{"formula": "alpha-alumina", "case": "H interstitial next to a substitutional C impurity at the Al site", "xc": "HSE06", "remark": "C_Al–H_i(+2) may not be converged", "metastable transition level above valence band (+2/+1) [eV]": 4.56, "metastable transition level below conduction band (+2/+1) [eV]": 3.54}
{"formula": "beta-silicon nitride", "sg": "P63/m, no. 176", "case": "substitutional P impurity at the Si site next to a substitutional C impurity at the Si site", "xc": "r2SCAN", "metastable transition level above valence band (-1/-2) [eV]": 3.85, "metastable transition level above valence band (-2/-3) [eV]": 3.92}
{"formula": "α-quartz SiO2", "sg": "P3221", "case": "As on Si's site next to interstitial H", "xc": "HSE06", "metastable transition level above valence band (+1/0) [eV]": 1.82, "metastable transition level below conduction band (+1/0) [eV]": 5.96, "metastable transition level above valence band (0/-1) [eV]": 7.15, "metastable transition level below conduction band (0/-1) [eV]": 0.63, "metastable transition level above valence band (-1/-2) [eV]": 6.79, "metastable transition level below conduction band (-1/-2) [eV]": 0.99}
{"formula": "ordered Hf0.5Zr0.5O2", "sg": "Pc, no. 7", "case": "O monovacancy next to a substitutional Al impurity at the Zr site, ordered alloy phase", "xc": "HSE06", "metastable transition level above valence band (-2/-3) [eV]": 5.28, "metastable transition level below conduction band (-2/-3) [eV]": 0.30}
{"formula": "monoclinic zirconia", "case": "O monovacancy next to a substitutional C impurity at the O site", "xc": "r2SCAN", "metastable transition level above valence band (+5/+4) [eV]": 1.83, "metastable transition level above valence band (+4/+3) [eV]": 1.76, "metastable transition level above valence band (+3/+2) [eV]": 2.15, "metastable transition level above valence band (+2/+1) [eV]": 1.76, "metastable transition level above valence band (+1/0) [eV]": 1.54}
{"formula": "rutile germanium dioxide", "sg": "P42/mnm, no. 136", "case": "substitutional N impurity at the O site", "xc": "PBE0", "remark": "the host may rearrange around N_O(+4)", "metastable transition level above valence band (+4/+3) [eV]": 0.85}
{"formula": "baddeleyite-type hafnium oxide", "case": "substitutional Lu impurity at the Hf site next to a substitutional In impurity at the Hf site", "xc": "r2SCAN", "metastable transition level above valence band (-1/-2) [eV]": 0.25}
{"formula": "gallium nitride", "case": "H interstitial next to a substitutional O impurity at the N site", "xc": "r2SCAN", "metastable transition level above valence band (+2/+1) [eV]": 2.28, "metastable transition level above valence band (+1/0) [eV]": 0.68}
{"formula": "hexagonal lanthanum oxide", "sg": "P-3m1, no. 164", "case": "La monovacancy next to a substitutional Al impurity at the La site", "xc": "HSE06", "remark": "the host may rearrange around Al_La–v_La(-1); Al_La–v_La can rearrange into a lower defect", "metastable transition level above valence band (-1/-2) [eV]": 2.08, "metastable transition level below conduction band (-1/-2) [eV]": 3.22}
{"formula": "bixbyite indium oxide", "sg": "Ia-3, no. 206", "case": "In monovacancy next to a substitutional F impurity at the O site", "xc": "HSE06", "remark": "the host may rearrange around F_O–v_In(+1)", "metastable transition level above valence band (+1/0) [eV]": 1.87, "metastable transition level below conduction band (+1/0) [eV]": 0.73}
{"formula": "wurtzite beryllium oxide", "case": "H interstitial next to an O monovacancy", "xc": "r2SCAN", "remark": "the atom fills the vacancy", "metastable transition level above valence band (+1/0) [eV]": 6.56}
{"formula": "silicon", "case": "Si interstitial", "xc": "HSE06", "metastable transition level above valence band (+2/+1) [eV]": 0.69, "metastable transition level below conduction band (+2/+1) [eV]": 0.45, "metastable transition level above valence band (+1/0) [eV]": 0.62, "metastable transition level below conduction band (+1/0) [eV]": 0.53}
{"formula": "4H-SiC", "sg": "P63mc", "case": "Ge on Si's site next to interstitial H", "xc": "HSE06", "metastable transition level above valence band (+1/0) [eV]": 2.39, "metastable transition level below conduction band (+1/0) [eV]": 0.75, "metastable transition level above valence band (0/-1) [eV]": 1.22, "metastable transition level below conduction band (0/-1) [eV]": 1.92}
{"formula": "monoclinic gallium oxide", "case": "substitutional Zr impurity at the Ga site next to a substitutional C impurity at the O site", "xc": "r2SCAN", "metastable transition level above valence band (+3/+2) [eV]": 0.92, "metastable transition level above valence band (+2/+1) [eV]": 1.09, "metastable transition level above valence band (+1/0) [eV]": 2.43, "metastable transition level above valence band (0/-1) [eV]": 2.30}
{"formula": "wurtzite AlN", "sg": "P63mc", "case": "Ge on Al's site next to Hf on Al's site", "xc": "HSE06", "metastable transition level above valence band (+2/+1) [eV]": 4.16, "metastable transition level below conduction band (+2/+1) [eV]": 1.44, "metastable transition level above valence band (+1/0) [eV]": 3.66, "metastable transition level below conduction band (+1/0) [eV]": 1.94}
{"formula": "ZnTe", "sg": "F-43m", "case": "Cl on Te's site next to Cl on Te's site", "xc": "r2SCAN", "remark": "the host may rearrange around Cl_Te–Cl_Te(0)", "metastable transition level above valence band (+1/0) [eV]": 0.63}